Within HSEsol, K3W2Br9 (space group P63/m) is found to have a magnetic moment of 0.0 Bohr magnetons per atom.
rhombohedral Hf$_2$Ta$_5$W$_6$ (space group R$\bar{3}$m, rhombohedral) was studied in r2SCAN, where its magnetic moment equals 0.0 Bohr magnetons per atom.
perovskite bismuth indate (space group Pna2$_1$, orthorhombic) was studied in r2SCAN, where its magnetic moment equals 0.0 Bohr magnetons per atom.
Within HSE06, Ba3SrCa4Re8O24 (space group P1) is found to have a magnetic moment of 0.0 Bohr magnetons per atom.
monoclinic CuHfO$_3$ (space group Pc, monoclinic) was studied in r2SCAN, where its magnetic moment equals 0.0 Bohr magnetons per atom.
Within r²SCAN+rVV10, orthorhombic GeSiSe$_4$ (space group P222$_1$, orthorhombic) is found to have a magnetic moment of 0.0 Bohr magnetons per atom.
Hg2Mn3O8 (space group C2/m) was studied in r²SCAN+U, where its magnetic moment equals 0.0 Bohr magnetons per atom.
rhombohedral Li$_2$MnSn$_2$Ta$_4$S$_9$ (space group R3m, rhombohedral) was studied in r²SCAN+rVV10, where its magnetic moment equals 0.0 Bohr magnetons per atom.
orthorhombic Ir$_2$SiO$_7$ (space group P222$_1$, orthorhombic) was studied in r²SCAN+rVV10 (remark: the magnetic order is undecided), where its magnetic moment equals 0.0 Bohr magnetons per atom.
hexagonal CsLiMgH$_4$ (space group P$\bar{6}$, hexagonal) was studied in r2SCAN, where its magnetic moment equals 0.0 Bohr magnetons per atom.
orthorhombic ErHfZnSi$_2$ (space group Pmm2, orthorhombic) was studied in r2SCAN (remark: 4f moments left out), where its magnetic moment equals 0.0 Bohr magnetons per atom.
Within r2SCAN, K6BeSi8 (space group Pa-3) is found to have a magnetic moment of 0.0 Bohr magnetons per atom.
Within r2SCAN, monoclinic Nb$_2$InSn (space group Cm, monoclinic) is found to have a magnetic moment of 0.0 Bohr magnetons per atom.
FeS (space group P42/mnm) was studied in r²SCAN+rVV10, where its magnetic moment equals 0.0 Bohr magnetons per atom.
Within rev-vdW-DF2, monoclinic SnGeS$_3$ (space group C2/m, monoclinic) is found to have a magnetic moment of 0.0 Bohr magnetons per atom.
Sc2Ag3Sb3 (space group Cmcm) was studied in r²SCAN+rVV10, where its magnetic moment equals 0.0 Bohr magnetons per atom.